DFT results

We ran rev-vdW-DF2//PBE0-D3(BJ) on the gas-phase reaction BH2N(CH3)2 → BH2N(CH2)(CH3) + H (remark: not checked against measurements) and found that its reaction enthalpy at 298 K is 382.3 kJ mol⁻¹.

When the reaction C2H5* → C2H4* + H* on Ir(111) is calculated with r2SCAN+rVV10//rev-vdW-DF2 (remark: the same calculation in rev-vdW-DF2 missed its lab check), the intrinsic activation energy of the surface step, from the adsorbed reactant is 0.36 eV.

We ran r2SCAN+SOC on Re7B3 (P6_3mc) (r2SCAN structure) and found that its resistivity–mean free path product for transport along a, constant-λ approximation is 17.5 ×10⁻¹⁶ Ω m², its resistivity–mean free path product for transport along c, constant-λ approximation is 15.7 ×10⁻¹⁶ Ω m² and its ρλ (constant λ, from direction-averaged σ) is 16.9 ×10⁻¹⁶ Ω m².

When 3C-SiC (F-43m) with Al on 3.7% of the C sites (1.8×10²¹ cm⁻³) (periodic array of neutral dopants, at the undoped r2SCAN lattice) is calculated with r²SCAN (remark: not checked against measurements), the average linear lattice strain if the cell were allowed to relax is 1.119 %, the linear lattice dilation per unit dopant density is 6.24 Å3 and the theoretical bandgap shift caused solely by the dopants' lattice strain is 0.022 eV.

When titanium at the hafnium position neighboring the oxygen vacancy in baddeleyite-type hafnium(IV) oxide (charge +2, on the O site with 3 Hf at 2.04 to 2.14 Å, atom: Hf with 6 O at 2.03 to 2.20 Å, 2.3 Å from the defect) is calculated with HSE06 ΔSCF on r2SCAN geometries (remark: such values missed their lab check, which had only other elements; the frozen core may make Hf's shifts 10 to 20% too large), the Hf 4f binding energy shift with respect to the pristine bulk is 0.58 eV.

We ran optB88-vdW//r2SCAN+rVV10 on the reaction N-H* + Mo(NtBu)2(NMe2)2 → N-Mo(NtBu)2(NMe2)* + HNMe2 (Mo(NtBu)2(NMe2)2 = bis(tert-butylimido)bis(dimethylamido)molybdenum) on amorphous Si3N4 with 4.3×10¹⁴ cm⁻² NH2 and 4.3×10¹⁴ cm⁻² NH (2.33 nm² cell) (remark: not checked against measurements; its edge-sharing tetrahedra may be unusually reactive; one patch of a glass that a learned potential made; the slab has a lower form) and found that its ΔEr for non-interacting reactants going to non-interacting products is -0.90 eV.

We ran DD-r2SCAN + one-dimensional multiphonon theory with HSE06 coupling on ruthenium at the zirconium position in monoclinic zirconium(IV) oxide (P2_1/c) (net spin 1 μB at charge -1 and 0 μB at charge -2) (remark: depends on where the coupling is taken; such values missed their lab check badly, and real capture can be far faster) and found that its direct MPE electron capture cross section at room temperature (initial charge -1) is 1.6e-21 cm².

We ran rev-vdW-DF2//r2SCAN+rVV10 on the reaction Hf(NEtMe)4 → Hf(NEtMe)3* + NEtMe* (Hf(NEtMe)4 = tetrakis(ethylmethylamido)hafnium) on ruthenium (0001) surface with an ordered (2×2) oxygen adlayer in hcp hollows at 1/4 monolayer coverage (1.01 nm² cell) (remark: not checked against measurements) and found that its energy change from isolated reactants to adsorbed products, surface annealed is -2.59 eV.